Task: estimate the r²SCAN+rVV10 result for Pca2₁ ZrO2 with Ce on 12.5% of cation sites, the dopants filling neighbouring cation planes one after another along b (stress-free, Zr28Ce4O64 cell).
Answer: average Bader charge per Ce atom 2.42 e, average Bader charge per Zr atom 2.69 e and average Bader charge per O atom -1.33 e

Task: estimate the r²SCAN+rVV10 result for Ce-alloyed polar Pca2₁ Hf0.5Zr0.5O2 with Ce on 6.25% of cation sites ((111) film at -2% biaxial strain, one quasi-random Hf15Zr15Ce2O64 cell).
Answer: average Bader charge per Ce atom 2.41 e, average Bader charge per Hf atom 2.73 e, average Bader charge per Zr atom 2.69 e and average Bader charge per O atom -1.34 e